the arsenopyrite-type RuAsS (100) surface was studied in r2SCAN+rVV10, where its γ_surf equals 1.20 J m-2.
Within DFT-HSE06, Bi4CdO9 (P2/c, #13) is found to have a calculated lowest direct bandgap of 2.49 eV.